Computed values

Sc5MgSb6 (C2/m), 121Sb Mössbauer spectrum / r2SCAN+rVV10 / mean IS (vs. InSb): 1.08 mm/s
Ta2Sb5S12 (C2/m), 121Sb Mössbauer spectrum / r2SCAN+rVV10 / mean IS (vs. InSb): -6.47 mm/s
monoclinic AuSb5 (gold antimonide) (C2/m), 121Sb Mössbauer spectrum / r2SCAN+rVV10 / mean IS (vs. InSb): -2.25 mm/s
monoclinic FeAuSb4 (iron gold antimonide) (P2_1/c), 121Sb Mössbauer spectrum / r²SCAN / mean IS (vs. InSb): -1.06 mm/s